{"compound": "Pt₂NbCd", "space_group": "P4/mmm", "method": "HSE06", "theoretical band gap [eV]": 0.00}
{"compound": "GaZn₂LiSe₄", "space_group": "I-42m", "method": "PBEsol+D3(BJ)", "formation energy [eV per atom]": -0.73}
{"compound": "BaRuNiAs2", "space_group": "I-4m2", "method": "HSE06", "lowest optical phonon at the zone centre (negative if imaginary) [cm⁻¹]": 88.00}
{"compound": "ordered In₀.₆Al₀.₄P₀.₆As₀.₄", "space_group": "Imm2", "system": "(001) biaxial strain, ε = -2%", "method": "HSE06", "remark": "without LO-TO splitting", "highest zone-center phonon [cm⁻¹]": 436}
{"compound": "YNi4Ga", "space_group": "Cmmm", "method": "HISS", "theoretical band gap [eV]": 0.00}
{"compound": "PdSbAs", "space_group": "Pmn2₁", "method": "r2SCAN", "volume [Å³ per atom]": 21.3}
{"compound": "LaNiPdAs2", "space_group": "I-4m2", "method": "HISS", "lowest optical phonon at the zone centre (negative if imaginary) [cm⁻¹]": 52.93}
{"compound": "In3GaSe2S2", "space_group": "R3m", "method": "rVV10", "formation energy [eV per atom]": -0.56}